First-principles data

With r2SCAN, we obtain for an H atom (neighbours In at 1.85 Å (which has 4 O), In at 1.88 Å (4 O); nearest O at 2.57 and 2.59 Å) at an O vacancy holding two H (charge +1; as two H on metals; the missing O was bonded to 3 In and 1 Zn; nearest metals In at 2.2 Å, In at 2.2 Å, In at 2.5 Å, Zn at 2.6 Å and In at 3.3 Å) in amorphous In-Zn oxide (In:Zn = 2:1) (remark: a learned potential made the glass; the structure isn't a minimum in HSE06; this form is never the stable one in HSE06) a net s spin on the atom (in its PAW sphere) of 0.014 electrons.